{"compound": "Co3Rh2PtNi2", "space_group": "Cm, #8", "method": "r2SCAN", "magnetic moment [Bohr magnetons per atom]": 1.2}
{"compound": "Y2Pt5Si2", "space_group": "P4/mmm, #123", "system": "point defect Ti(Y) (12-fold site), substituted fraction x = 1/8", "method": "PBEsol", "mean density of states in a window of roughly ±0.4 eV centred on EF [states/eV per atom]": 0.414}
{"compound": "HfNbTi3C5", "space_group": "I4mm", "system": "neutral C vacancy (next to 6 Ti), 50-atom cell, from the pure elements", "method": "r2SCAN", "E_f [eV]": 1.0}
{"compound": "TiCoNi4Al4", "space_group": "Cm", "method": "r²SCAN+rVV10", "calculated VBM–CBM gap [eV]": 0.0}
{"compound": "CaBi2S4", "system": "neutral Bi vacancy in a sheet, 28-atom cell", "method": "r²SCAN+D3(BJ)-ATM", "net spin magnetisation per cell [Bohr magnetons]": 1, "largest local spin magnetic moment μ_spin [Bohr magnetons]": 0.304}
{"compound": "CaMg4Ag2", "space_group": "P42/mnm, #136", "method": "PBEsol", "ΔHf [eV atom⁻¹]": -0.2}
{"compound": "HfTi5In6", "space_group": "Immm, #71", "system": "(001) surface plane, slab thickness = 12.6 Å", "method": "r2SCAN", "avg. NN distance rNN [Å]": 2.945, "film thickness measured between the outermost atomic centers [Å]": 10.95, "shortest interatomic distance [Å]": 2.879}
{"compound": "Pb4S3Se", "space_group": "Fmm2", "system": "neutral S-on-Pb antisite (next to 5 S and 1 Se), 32-atom cell", "method": "PBEsol", "remark": "doubtful: the moment doesn't fit the electron count, so bands are partly filled on this k-mesh", "net spin magnetisation per cell [Bohr magnetons]": 1.274, "largest local spin magnetic moment μ_spin [Bohr magnetons]": 0.356}
{"compound": "HfZr2", "space_group": "Cmcm, #63", "system": "(001) surface plane, slab thickness = 12.7 Å", "method": "PBEsol", "mean density of states in a window of roughly ±0.2 eV centred on EF [states/eV per atom]": 1.238}
{"compound": "K2WO3S", "space_group": "P-1", "system": "Nb substituting for W, 1 in 4", "method": "PBEsol", "net spin magnetisation per cell [Bohr magnetons]": 1, "largest local spin magnetic moment μ_spin [Bohr magnetons]": 0.399}
{"compound": "W3MoS6Se2", "space_group": "Imm2", "system": "Cl substituting for Se, 1 in 4", "method": "r²SCAN+D3(BJ)", "energy of substitution [eV]": 1.0}
{"compound": "SrMoF6", "space_group": "Fm-3m", "method": "PBEsol", "magnetic moment [Bohr magnetons per atom]": 0.2}
{"compound": "Ta2Te2Se", "system": "two-dimensional crystal", "method": "r2SCAN", "calculated energy gap between occupied and unoccupied states [eV]": 0.000}
{"compound": "Pd4Ag", "space_group": "R-3m, #166", "system": "(10-11) surface plane, slab thickness = 4.8 Å", "method": "BEEF-vdW", "remark": "doubtful", "mean density of states in a window of roughly ±0.2 eV centred on EF [states/eV per atom]": 1.721}
{"compound": "Sn2Ge2S3Se5", "space_group": "P3m1, #156", "system": "neutral point defect S(Sn) (next to 3 S and 3 Se), 36-atom supercell, elemental reference states", "method": "rVV10", "E_f [eV]": 1.9}
{"compound": "Ba4PbSn3O12", "space_group": "Im-3m, #229", "method": "r2SCAN", "cell length a [Å]": 8.341}
{"compound": "Ti4SnC2Se", "space_group": "P-6m2", "system": "(11-20) surface, 6.4 Å film", "method": "r2SCAN", "electron work function [eV]": 3.8}
{"compound": "RbKCaH4", "space_group": "I4mm, #107", "system": "(100) surface plane, slab thickness = 11.0 Å", "method": "PET-OMAD-S (machine-learned potential)", "specific surface energy [J/m^2]": 0.3}
{"compound": "Mn3Si", "space_group": "Pmmn, #59", "system": "(001) surface plane, slab thickness = 4.2 Å", "method": "HISS", "remark": "doubtful: the cells may differ in a second way, such as a distortion that only some of them made, so their differences needn't come from the stated change", "electron work function [eV]": 4.5}
{"compound": "SrUSe2O8", "space_group": "P-1, #2", "system": "point defect F(O) (site 5 of 8), substituted fraction x = 1/16", "method": "HSE06", "calculated energy gap between occupied and unoccupied states [eV]": 2.354, "net spin magnetisation per cell [Bohr magnetons]": 1, "largest local spin magnetic moment μ_spin [Bohr magnetons]": 0.432}
{"compound": "rhombohedral perovskite LaAlO3", "system": "point defect In(Al), substituted fraction x = 1/8", "method": "PBEsol", "energy of substitution [eV]": 5.2}
{"compound": "In5Sb2PS3", "space_group": "Pmm2", "method": "TM", "E_onset (α = 10 μm⁻¹) [eV]": 2.013, "reflectivity at 589 nm [%]": 31.45, "refractive index at a wavelength of 589 nm": 3.469, "k (589 nm)": 0.521, "refractive index at a wavelength of 193 nm": 1.089, "k (193 nm)": 1.965}
{"compound": "InGaZnO4", "space_group": "R3m, #160", "system": "point defect Co(Ga), substituted fraction x = 1/4", "method": "PBEsol+U", "net spin magnetisation per cell [Bohr magnetons]": 2, "largest local spin magnetic moment μ_spin [Bohr magnetons]": 1.966}
{"compound": "MgCd3S3Se", "space_group": "P1, #1", "system": "point defect Cu(Cd) (next to 3 S and 1 Se), substituted fraction x = 1/12", "method": "r²SCAN+rVV10", "net spin magnetisation per cell [Bohr magnetons]": 1, "largest local spin magnetic moment μ_spin [Bohr magnetons]": 0.402}
{"compound": "CaMgP", "space_group": "I4/mmm, #139", "system": "point defect In(Mg), substituted fraction x = 1/10", "method": "r²SCAN+SOC", "remark": "doubtful: it includes the strain energy of another functional's geometry", "energy of substitution [eV]": 0.7}
{"compound": "pyrite PtN2", "system": "point defect Ge(N), substituted fraction x = 1/16", "method": "DD-r²SCANH", "calculated energy gap between occupied and unoccupied states [eV]": 0.000}
{"compound": "Sn2S3Te", "system": "Bi substituting for Sn (next to 4 S and 2 Te) in a sheet, 1 in 12", "method": "r2SCAN", "energy of substitution [eV]": 1.1}
{"compound": "HfNbC", "space_group": "Cm", "method": "HSE06", "mean density of states in a window of roughly ±0.4 eV centred on EF [states/eV per atom]": 0.506}
{"compound": "Sc3Rh2PdGa3", "space_group": "P-62m, #189", "system": "(10-10) surface plane, slab thickness = 18.6 Å", "method": "r²SCAN+SOC", "calculated VBM–CBM gap [eV]": 0.0}
{"compound": "Mg2CdZnSe4", "space_group": "I-42m, #121", "system": "point defect As(Se), substituted fraction x = 1/16", "method": "DD-r²SCANH", "remark": "doubtful", "calculated largest spacing between adjacent energy levels near the Fermi level [eV]": 1.797, "net spin magnetisation per cell [Bohr magnetons]": 1, "largest local spin magnetic moment μ_spin [Bohr magnetons]": 0.367}
{"compound": "Ba3Ta2CrO9", "space_group": "P-3m1", "method": "r²SCAN+rVV10", "ΔHf [eV atom⁻¹]": -3.2}
{"compound": "Mg4GaSn5", "space_group": "P4/mmm, #123", "system": "(110) surface plane, slab thickness = 4.7 Å", "method": "LDA", "mean density of states in a window of roughly ±0.2 eV centred on EF [states/eV per atom]": 0.471}